Computed values

Within PBE0-D3(BJ), the gas-phase reaction MoOCl4 → MoOCl3 + Cl is found to have a d(Mo-Cl) to the leaving ligand in the reactant of 2.279 angstrom, a total Wiberg-Mayer bond index to the leaving ligand of 0.87, a relaxed bond force constant k_relaxed for the bond that dissociates of 211 N/m, a total Bader charge of the departing ligand in the reactant complex of -0.44 e and an electronic dissociation energy to frozen fragments of 283 kJ/mol.
the gas-phase reaction MoCl4(NCMe)2 → MoCl3(NCMe)2 + Cl (NCMe: acetonitrile) was studied in PBE0-D3(BJ), where its d(Mo-Cl) to the leaving ligand in the reactant equals 2.331 angstrom, its total Wiberg-Mayer bond index to the leaving ligand equals 0.79, its relaxed bond force constant k_relaxed for the bond that dissociates equals 174 N/m, its total Bader charge of the departing ligand in the reactant complex equals -0.56 e and its electronic dissociation energy to frozen fragments equals 319 kJ/mol.
the gas-phase reaction MoCl4(OiPr) → MoCl3(OiPr) + Cl was studied in PBE0-D3(BJ), where its d(Mo-Cl) to the leaving ligand in the reactant equals 2.324 angstrom, its total Wiberg-Mayer bond index to the leaving ligand equals 0.78, its relaxed bond force constant k_relaxed for the bond that dissociates equals 182 N/m, its total Bader charge of the departing ligand in the reactant complex equals -0.52 e and its electronic dissociation energy to frozen fragments equals 307 kJ/mol.
the gas-phase reaction MoCl2 → MoCl + Cl was studied in PBE0-D3(BJ), where its d(Mo-Cl) to the leaving ligand in the reactant equals 2.263 angstrom, its total Wiberg-Mayer bond index to the leaving ligand equals 0.94, its relaxed bond force constant k_relaxed for the bond that dissociates equals 241 N/m, its total Bader charge of the departing ligand in the reactant complex equals -0.58 e and its electronic dissociation energy to frozen fragments equals 385 kJ/mol.